In3K in No. 225, (110) facet, d_slab = 8.0 Å; DFT (PBEsol); specific surface energy 0.29 J m⁻²
Ge6Si3Sn in No. 160, Ga_Ge (site 3 of 6), sublattice concentration 1/18; PET-OMAD-S (machine-learned potential); substitutional energy 0.02 eV
defect chalcopyrite Al2CdTe4, Va_Al[0] (site 1 of 2), 35-atom supercell; HSE06 hybrid DFT; calculated HOMO-LUMO energy gap ΔEHL 1.120 eV; total spin magnetic moment of the cell 1 μB; maximum local spin moment 0.271 μB
N5Sc4Y in No. 87, (110) facet, d_slab = 20.4 Å; DFT (PBEsol); average nearest-neighbor distance 2.164 angstrom; slab thickness between the outermost nuclei 19.25 angstrom; minimum interatomic distance 1.980 angstrom